Simulation summary

La2Si2O7 (amorphous), reaction Si-O + H2O → Si-OH + H-O of one molecule with one Si-O bond, single site chosen for a low-energy product: bond length 1.62 Å, Si under attack bound to 4 O, departing O bound to 1 Si and 2 La with angles of 100° and 145° to that bond by r²SCAN on r²SCAN+rVV10 geometries (remark: barely checked against measurements; a learned potential made the glass; other bonds change too; probably about 0.2 eV too low, to judge by coupled cluster on molecules; the search is unsure in glasses with a metal; a higher saddle may lie on the way) -> TS energy (relative to the isolated molecule and bare glass) 0.83 eV
a-Al2O3 slab with 7.2 surface OH per nm², reaction Mo(CO)6 → Mo(CO)5* + CO at a full inhibitor layer of acetylacetone (enol) (bound by Hacac + OH* → C5H7O2* + H2O; 3.6 per nm²), cell footprint 1.11 nm² by r²SCAN+rVV10 (remark: not checked against measurements; a surface atom is drawn up, over an unknown barrier; an unconfirmed saddle; one patch of a glass that a learned potential made; the slab has a lower form) -> TS energy relative to separated reactants 1.54 eV, ETS − EIS, with the adsorbed state as initial state (IS) 2.03 eV
low-cristobalite SiO2(101) carrying 4.9 single (non-geminal) silanols per nm², reaction O-[C3H9Si]* + MoO2Cl2 → O-MoOCl2(O[C3H9Si])* at a full inhibitor layer of (dimethylamino)trimethylsilane (bound by SiMe3(NMe2) + H* → SiC3H9* + C2H7N; 2.5 per nm²), less one molecule per cell,, cell footprint 1.63 nm² by ωB97M-V//r²SCAN+rVV10 (remark: not checked against measurements) -> TS energy relative to separated reactants 1.46 eV, ETS − EIS, with the adsorbed state as initial state (IS) 2.20 eV, ΔE, separated reactants → adsorbed products -0.41 eV
a-HfO2 slab with 6.7 surface OH per nm², reaction [C6H5N]H* + Hf(OtBu)4 → [C6H5N]Hf(OtBu)3* + tBuOH (Hf(OtBu)4 = tetrakis(tert-butoxo)hafnium) at a full inhibitor layer of aniline (bound by aniline + OH* → C6H6N* + H2O; 4.2 per nm²), cell footprint 1.19 nm² by r²SCAN+rVV10 (remark: not checked against measurements; from a constrained structure, not a true saddle; one patch of a glass that a learned potential made; the products lie above the transition state) -> TS energy relative to separated reactants 1.84 eV
borophosphosilicate glass with three B and two P to 14 Si (modelled as Si28B6P4O75), reaction Si-O + NH3 → Si-NH2 + H-O of one molecule with one Si-O bond, at one 1.64 Å bond picked as typical, with the attacked Si bonded to 4 O, and the leaving O to 2 Si at an angle of 128° to the bond by r²SCAN on r²SCAN+rVV10 geometries (remark: barely checked against measurements; the glass is a bond-switching model; probably about 0.2 eV too low, to judge by coupled cluster on molecules) -> TS energy (relative to the isolated molecule and bare glass) 1.97 eV
clean tungsten (110) surface, reaction [C6H4N3]H* + Hf(NMe2)4 → [C6H4N3]Hf(NMe2)3* + HNMe2 (Hf(NMe2)4 = tetrakis(dimethylamido)hafnium) at a full inhibitor layer of benzotriazole (bound by benzotriazole → C6H5N3*; 2.0 per nm²), cell footprint 1.48 nm² by optB88-vdW//r²SCAN+rVV10 (remark: not checked against measurements) -> TS energy relative to separated reactants -0.83 eV, ETS − EIS, with the adsorbed state as initial state (IS) 0.42 eV, ΔE, separated reactants → adsorbed products -1.66 eV, reaction energy including product desorption, relative to the separated reactants -0.93 eV
clean molybdenum (110) surface, reaction Ru(EtCp)2 → Ru(EtCp)* + EtCp* (Ru(EtCp)2 = bis(ethylcyclopentadienyl)ruthenium) at a full inhibitor layer of 3-hexyne (bound by hexyne → C6H9* + ½ H2; 3.3 per nm²), cell footprint 1.54 nm² by optB88-vdW//r²SCAN+rVV10 (remark: not checked against measurements; from a constrained structure, not a true saddle; the inhibitors move aside, over an unknown barrier) -> TS energy relative to separated reactants 5.49 eV, ETS − EIS, with the adsorbed state as initial state (IS) 6.48 eV, ΔETS, inhibited minus uninhibited surface, each at its best site 7.67 eV
clean ruthenium (0001) surface, reaction Hf(OtBu)4 → C16H35HfO4* + H* (by C-H scission; Hf(OtBu)4 = tetrakis(tert-butoxo)hafnium) at a full inhibitor layer of bis(dimethylamino)dimethylsilane (bound by SiMe2(NMe2)2 → SiC6H17N2* + ½ H2; 1.9 per nm²), less one molecule per cell,, cell footprint 1.57 nm² by optB88-vdW//r²SCAN+rVV10 (remark: not checked against measurements) -> TS energy relative to separated reactants -0.75 eV, ETS − EIS, with the adsorbed state as initial state (IS) 0.95 eV, ΔETS, inhibited minus uninhibited surface, each at its best site 0.97 eV, ΔE, separated reactants → adsorbed products -1.37 eV